{"compound": "NbHf₄N₅", "space_group": "P-6m2", "system": "(10-10) facet", "method": "r2SCAN", "specific surface energy [J/m^2]": 2.1}
{"compound": "Fe₄MnTi", "space_group": "F-43m", "system": "(100) facet", "method": "r2SCAN", "specific surface energy [J/m^2]": 2.4}
{"compound": "SnN2", "space_group": "Pa-3", "system": "(100) surface", "method": "r2SCAN", "specific surface energy [J/m^2]": 1.6}
{"compound": "MgRb₄Br₆", "space_group": "R-3c", "system": "(11-23) facet", "method": "r2SCAN+rVV10", "specific surface energy [J/m^2]": 0.3}
{"compound": "L12 Ag3Au", "space_group": "Pm-3m", "system": "(221) surface", "method": "r2SCAN", "specific surface energy [J/m^2]": 1.0}
{"compound": "Cu3Au-type Pt₃Ni", "system": "(111) facet", "method": "r2SCAN", "specific surface energy [J/m^2]": 1.7}
{"compound": "Rh₇Ru₅", "space_group": "Cmmm", "system": "(061) facet", "method": "RPBE", "specific surface energy [J/m^2]": 2.0}
{"compound": "Hf₅Si₃", "space_group": "P6₃/mcm", "system": "(10-10) facet", "method": "r2SCAN", "specific surface energy [J/m^2]": 2.3}
{"compound": "BiSn₅La₈", "space_group": "I-4", "system": "(211) facet", "method": "r2SCAN+rVV10", "specific surface energy [J/m^2]": 1.1}
{"compound": "Sc₄CSb₂", "space_group": "I4/mmm", "system": "(001) facet", "method": "r2SCAN+rVV10", "specific surface energy [J/m^2]": 0.8}
{"compound": "NiZrGe₂", "space_group": "P4/nmm", "system": "(102) facet, no spin", "method": "PBEsol", "specific surface energy [J/m^2]": 1.7}
{"compound": "In5P3Te3", "space_group": "Pmm2", "system": "(100) surface", "method": "r2SCAN+rVV10", "specific surface energy [J/m^2]": 0.6}